Task: estimate the r2SCAN shifted to the HSE06 gap result for K2ZnSiO4 in Pca21.
Answer: direct-transition absorption onset at α = 1 × 10⁴ cm⁻¹ 5.98 eV, calculated absorption onset relative to the band gap 0.51 eV, direct-transition absorption onset at α = 10 × 10⁴ cm⁻¹ 6.76 eV, α_direct at λ = 589 nm 0.00 per μm and maximum theoretical PV efficiency for a 0.5-micrometer-thick absorber (direct absorption only) 0.0 %

Q: What does r2SCAN+U shifted to the HSE06 gap give for La3CoAl2O9 in P-3m1?
A: The direct-transition absorption onset at α = 1 × 10⁴ cm⁻¹ is 4.52 eV, the calculated absorption onset relative to the band gap is 0.13 eV, the direct-transition absorption onset at α = 10 × 10⁴ cm⁻¹ is 5.04 eV, the α_direct at λ = 589 nm is 0.00 per μm and the maximum theoretical PV efficiency for a 0.5-micrometer-thick absorber (direct absorption only) is 0.0 %.

Q: What does r2SCAN+U+rVV10 shifted to the HSE06 gap give for CsK2MnBr5 in I4/mcm?
A: The direct-transition absorption onset at α = 1 × 10⁴ cm⁻¹ is 5.00 eV, the calculated absorption onset relative to the band gap is 0.18 eV, the direct-transition absorption onset at α = 10 × 10⁴ cm⁻¹ is 5.25 eV, the α_direct at λ = 589 nm is 0.00 per μm and the maximum theoretical PV efficiency for a 0.5-micrometer-thick absorber (direct absorption only) is 0.0 %.

Q: What does r2SCAN shifted to the HSE06 gap give for LaSbO4 in P21/c?
A: The direct-transition absorption onset at α = 1 × 10⁴ cm⁻¹ is 4.39 eV, the calculated absorption onset relative to the band gap is 0.34 eV, the direct-transition absorption onset at α = 10 × 10⁴ cm⁻¹ is 4.93 eV, the α_direct at λ = 589 nm is 0.00 per μm and the maximum theoretical PV efficiency for a 0.5-micrometer-thick absorber (direct absorption only) is 0.0 %.

Task: estimate the r2SCAN+U shifted to the HSE06 gap result for NaCaVF6 in P42nm.
Answer: direct-transition absorption onset at α = 1 × 10⁴ cm⁻¹ 7.21 eV, calculated absorption onset relative to the band gap 3.51 eV, direct-transition absorption onset at α = 10 × 10⁴ cm⁻¹ 7.51 eV, α_direct at λ = 589 nm 0.00 per μm and maximum theoretical PV efficiency for a 0.5-micrometer-thick absorber (direct absorption only) 0.1 %

Task: estimate the r2SCAN+U shifted to the HSE06 gap result for SrU(BO3)2 in R-3.
Answer: direct-transition absorption onset at α = 1 × 10⁴ cm⁻¹ 4.01 eV, calculated absorption onset relative to the band gap 0.58 eV, direct-transition absorption onset at α = 10 × 10⁴ cm⁻¹ 5.86 eV, α_direct at λ = 589 nm 0.00 per μm and maximum theoretical PV efficiency for a 0.5-micrometer-thick absorber (direct absorption only) 0.4 %

Q: What does r2SCAN+rVV10 shifted to the HSE06 gap give for CsLiCeCl6 in P-31c?
A: The direct-transition absorption onset at α = 1 × 10⁴ cm⁻¹ is 3.46 eV, the calculated absorption onset relative to the band gap is 0.17 eV, the direct-transition absorption onset at α = 10 × 10⁴ cm⁻¹ is 3.50 eV, the α_direct at λ = 589 nm is 0.00 per μm and the maximum theoretical PV efficiency for a 0.5-micrometer-thick absorber (direct absorption only) is 1.6 %.

Q: What does r2SCAN+rVV10 shifted to the HSE06 gap give for C6H8Cl4N4Pd in P21/c?
A: The direct-transition absorption onset at α = 1 × 10⁴ cm⁻¹ is 3.31 eV, the calculated absorption onset relative to the band gap is 0.22 eV, the direct-transition absorption onset at α = 10 × 10⁴ cm⁻¹ is 4.61 eV, the α_direct at λ = 589 nm is 0.00 per μm and the maximum theoretical PV efficiency for a 0.5-micrometer-thick absorber (direct absorption only) is 2.0 %.

Q: What does r2SCAN+rVV10 shifted to the HSE06 gap give for RbSrAsS4 in P21/m?
A: The direct-transition absorption onset at α = 1 × 10⁴ cm⁻¹ is 3.28 eV, the calculated absorption onset relative to the band gap is 0.17 eV, the direct-transition absorption onset at α = 10 × 10⁴ cm⁻¹ is 4.01 eV, the α_direct at λ = 589 nm is 0.00 per μm and the maximum theoretical PV efficiency for a 0.5-micrometer-thick absorber (direct absorption only) is 2.4 %.

Task: estimate the r2SCAN shifted to the HSE06 gap result for BaWO3(SeO3) in P21/c.
Answer: direct-transition absorption onset at α = 1 × 10⁴ cm⁻¹ 5.21 eV, calculated absorption onset relative to the band gap 0.20 eV, direct-transition absorption onset at α = 10 × 10⁴ cm⁻¹ 5.52 eV, α_direct at λ = 589 nm 0.00 per μm and maximum theoretical PV efficiency for a 0.5-micrometer-thick absorber (direct absorption only) 0.0 %

Task: estimate the r2SCAN shifted to the HSE06 gap result for Rb3Nd2YO6 in C2/m (remark: 4f levels left out).
Answer: direct-transition absorption onset at α = 1 × 10⁴ cm⁻¹ 5.00 eV, calculated absorption onset relative to the band gap 0.09 eV, direct-transition absorption onset at α = 10 × 10⁴ cm⁻¹ 5.38 eV, α_direct at λ = 589 nm 0.00 per μm and maximum theoretical PV efficiency for a 0.5-micrometer-thick absorber (direct absorption only) 0.0 %

Task: estimate the r2SCAN shifted to the HSE06 gap result for K3TmSi2O7 in P63/mcm (remark: 4f levels left out).
Answer: direct-transition absorption onset at α = 1 × 10⁴ cm⁻¹ 6.43 eV, calculated absorption onset relative to the band gap 1.03 eV, direct-transition absorption onset at α = 10 × 10⁴ cm⁻¹ 7.31 eV, α_direct at λ = 589 nm 0.00 per μm and maximum theoretical PV efficiency for a 0.5-micrometer-thick absorber (direct absorption only) 0.0 %

Q: What does r2SCAN+rVV10 shifted to the HSE06 gap give for C13H16O2 in P-1?
A: The direct-transition absorption onset at α = 1 × 10⁴ cm⁻¹ is 3.81 eV, the calculated absorption onset relative to the band gap is 0.12 eV, the direct-transition absorption onset at α = 10 × 10⁴ cm⁻¹ is 3.90 eV, the α_direct at λ = 589 nm is 0.00 per μm and the maximum theoretical PV efficiency for a 0.5-micrometer-thick absorber (direct absorption only) is 0.2 %.

Q: What does r2SCAN+U shifted to the HSE06 gap give for BaNiF6 in R-3m?
A: The direct-transition absorption onset at α = 1 × 10⁴ cm⁻¹ is 4.33 eV, the calculated absorption onset relative to the band gap is 0.26 eV, the direct-transition absorption onset at α = 10 × 10⁴ cm⁻¹ is 4.59 eV, the α_direct at λ = 589 nm is 0.00 per μm and the maximum theoretical PV efficiency for a 0.5-micrometer-thick absorber (direct absorption only) is 0.0 %.

Task: estimate the r2SCAN+U shifted to the HSE06 gap result for Ca5VO6 in C2/m.
Answer: direct-transition absorption onset at α = 1 × 10⁴ cm⁻¹ 3.52 eV, calculated absorption onset relative to the band gap 0.30 eV, direct-transition absorption onset at α = 10 × 10⁴ cm⁻¹ 4.59 eV, α_direct at λ = 589 nm 0.00 per μm and maximum theoretical PV efficiency for a 0.5-micrometer-thick absorber (direct absorption only) 1.1 %

Task: estimate the r2SCAN+U shifted to the HSE06 gap result for Ra2CuV2F12 in P1.
Answer: direct-transition absorption onset at α = 1 × 10⁴ cm⁻¹ 3.37 eV, calculated absorption onset relative to the band gap 0.01 eV, direct-transition absorption onset at α = 10 × 10⁴ cm⁻¹ 3.49 eV, α_direct at λ = 589 nm 0.00 per μm and maximum theoretical PV efficiency for a 0.5-micrometer-thick absorber (direct absorption only) 1.3 %

Task: estimate the r2SCAN+rVV10 shifted to the HSE06 gap result for C2H8N6O2 in Pna21.
Answer: direct-transition absorption onset at α = 1 × 10⁴ cm⁻¹ 6.87 eV, calculated absorption onset relative to the band gap 0.12 eV, direct-transition absorption onset at α = 10 × 10⁴ cm⁻¹ 7.05 eV, α_direct at λ = 589 nm 0.00 per μm and maximum theoretical PV efficiency for a 0.5-micrometer-thick absorber (direct absorption only) 0.0 %

Task: estimate the r2SCAN+rVV10 shifted to the HSE06 gap result for C16H34N6O4S2 in P-1.
Answer: direct-transition absorption onset at α = 1 × 10⁴ cm⁻¹ 4.44 eV, calculated absorption onset relative to the band gap 0.28 eV, direct-transition absorption onset at α = 10 × 10⁴ cm⁻¹ 4.50 eV, α_direct at λ = 589 nm 0.00 per μm and maximum theoretical PV efficiency for a 0.5-micrometer-thick absorber (direct absorption only) 0.0 %

Task: estimate the r2SCAN shifted to the HSE06 gap result for SrCa(O2)2 in C2/m.
Answer: direct-transition absorption onset at α = 1 × 10⁴ cm⁻¹ 4.59 eV, calculated absorption onset relative to the band gap 0.19 eV, direct-transition absorption onset at α = 10 × 10⁴ cm⁻¹ 6.33 eV, α_direct at λ = 589 nm 0.00 per μm and maximum theoretical PV efficiency for a 0.5-micrometer-thick absorber (direct absorption only) 0.0 %

Q: What does r2SCAN+rVV10 shifted to the HSE06 gap give for C4H14N2O6S2Zn in C2/c?
A: The direct-transition absorption onset at α = 1 × 10⁴ cm⁻¹ is 6.26 eV, the calculated absorption onset relative to the band gap is 0.04 eV, the direct-transition absorption onset at α = 10 × 10⁴ cm⁻¹ is 6.47 eV, the α_direct at λ = 589 nm is 0.00 per μm and the maximum theoretical PV efficiency for a 0.5-micrometer-thick absorber (direct absorption only) is 0.0 %.

Q: What does r2SCAN+U shifted to the HSE06 gap give for calcium ferrite (CaFe2O4)?
A: The direct-transition absorption onset at α = 1 × 10⁴ cm⁻¹ is 3.10 eV, the calculated absorption onset relative to the band gap is 0.32 eV, the direct-transition absorption onset at α = 10 × 10⁴ cm⁻¹ is 3.48 eV, the α_direct at λ = 589 nm is 0.00 per μm and the maximum theoretical PV efficiency for a 0.5-micrometer-thick absorber (direct absorption only) is 3.9 %.

Q: What does r2SCAN+rVV10 shifted to the HSE06 gap give for Rb2KAuO2 in Pnnm?
A: The direct-transition absorption onset at α = 1 × 10⁴ cm⁻¹ is 3.34 eV, the calculated absorption onset relative to the band gap is 0.18 eV, the direct-transition absorption onset at α = 10 × 10⁴ cm⁻¹ is 3.70 eV, the α_direct at λ = 589 nm is 0.00 per μm and the maximum theoretical PV efficiency for a 0.5-micrometer-thick absorber (direct absorption only) is 1.9 %.

Task: estimate the r2SCAN+rVV10 shifted to the HSE06 gap result for FrTlCl2 in R-3m.
Answer: direct-transition absorption onset at α = 1 × 10⁴ cm⁻¹ 4.64 eV, calculated absorption onset relative to the band gap 0.44 eV, direct-transition absorption onset at α = 10 × 10⁴ cm⁻¹ 5.17 eV, α_direct at λ = 589 nm 0.00 per μm and maximum theoretical PV efficiency for a 0.5-micrometer-thick absorber (direct absorption only) 0.0 %

Task: estimate the r2SCAN+rVV10 shifted to the HSE06 gap result for In3SBr7 in P3m1.
Answer: direct-transition absorption onset at α = 1 × 10⁴ cm⁻¹ 3.37 eV, calculated absorption onset relative to the band gap 0.08 eV, direct-transition absorption onset at α = 10 × 10⁴ cm⁻¹ 3.99 eV, α_direct at λ = 589 nm 0.00 per μm and maximum theoretical PV efficiency for a 0.5-micrometer-thick absorber (direct absorption only) 1.8 %

Q: What does r2SCAN+rVV10 shifted to the HSE06 gap give for C28H32ClCuN8S4 in I-4?
A: The direct-transition absorption onset at α = 1 × 10⁴ cm⁻¹ is 3.84 eV, the calculated absorption onset relative to the band gap is 0.05 eV, the direct-transition absorption onset at α = 10 × 10⁴ cm⁻¹ is 3.88 eV, the α_direct at λ = 589 nm is 0.00 per μm and the maximum theoretical PV efficiency for a 0.5-micrometer-thick absorber (direct absorption only) is 0.2 %.

Task: estimate the r2SCAN+U shifted to the HSE06 gap result for Ca2CoTeO6 in P21/c.
Answer: direct-transition absorption onset at α = 1 × 10⁴ cm⁻¹ 4.31 eV, calculated absorption onset relative to the band gap 0.70 eV, direct-transition absorption onset at α = 10 × 10⁴ cm⁻¹ 4.91 eV, α_direct at λ = 589 nm 0.00 per μm and maximum theoretical PV efficiency for a 0.5-micrometer-thick absorber (direct absorption only) 0.0 %

Q: What does r2SCAN+U+rVV10 shifted to the HSE06 gap give for RbNiIrCl6 in P312?
A: The direct-transition absorption onset at α = 1 × 10⁴ cm⁻¹ is 3.68 eV, the calculated absorption onset relative to the band gap is 0.08 eV, the direct-transition absorption onset at α = 10 × 10⁴ cm⁻¹ is 4.00 eV, the α_direct at λ = 589 nm is 0.00 per μm and the maximum theoretical PV efficiency for a 0.5-micrometer-thick absorber (direct absorption only) is 0.6 %.

Task: estimate the r2SCAN+rVV10 shifted to the HSE06 gap result for KLaSe2 in P63/mmc.
Answer: direct-transition absorption onset at α = 1 × 10⁴ cm⁻¹ 3.33 eV, calculated absorption onset relative to the band gap 0.38 eV, direct-transition absorption onset at α = 10 × 10⁴ cm⁻¹ 3.47 eV, α_direct at λ = 589 nm 0.00 per μm and maximum theoretical PV efficiency for a 0.5-micrometer-thick absorber (direct absorption only) 1.8 %

Q: What does r2SCAN+rVV10 shifted to the HSE06 gap give for C11H11F3O4 in C2?
A: The direct-transition absorption onset at α = 1 × 10⁴ cm⁻¹ is 4.97 eV, the calculated absorption onset relative to the band gap is 0.00 eV, the direct-transition absorption onset at α = 10 × 10⁴ cm⁻¹ is 4.98 eV, the α_direct at λ = 589 nm is 0.00 per μm and the maximum theoretical PV efficiency for a 0.5-micrometer-thick absorber (direct absorption only) is 0.0 %.

Task: estimate the r2SCAN+rVV10 shifted to the HSE06 gap result for MgSe2O6F2 in P-3.
Answer: direct-transition absorption onset at α = 1 × 10⁴ cm⁻¹ 6.19 eV, calculated absorption onset relative to the band gap 0.28 eV, direct-transition absorption onset at α = 10 × 10⁴ cm⁻¹ 6.81 eV, α_direct at λ = 589 nm 0.00 per μm and maximum theoretical PV efficiency for a 0.5-micrometer-thick absorber (direct absorption only) 0.0 %

Task: estimate the r2SCAN shifted to the HSE06 gap result for CsPr(CO3)2 in P-1 (remark: 4f levels left out).
Answer: direct-transition absorption onset at α = 1 × 10⁴ cm⁻¹ 6.69 eV, calculated absorption onset relative to the band gap 0.22 eV, direct-transition absorption onset at α = 10 × 10⁴ cm⁻¹ 7.57 eV, α_direct at λ = 589 nm 0.00 per μm and maximum theoretical PV efficiency for a 0.5-micrometer-thick absorber (direct absorption only) 0.0 %

Q: What does r2SCAN+rVV10 shifted to the HSE06 gap give for C20H24As2Cl2O4S4 in P-1?
A: The direct-transition absorption onset at α = 1 × 10⁴ cm⁻¹ is 3.31 eV, the calculated absorption onset relative to the band gap is 0.05 eV, the direct-transition absorption onset at α = 10 × 10⁴ cm⁻¹ is 3.89 eV, the α_direct at λ = 589 nm is 0.00 per μm and the maximum theoretical PV efficiency for a 0.5-micrometer-thick absorber (direct absorption only) is 2.0 %.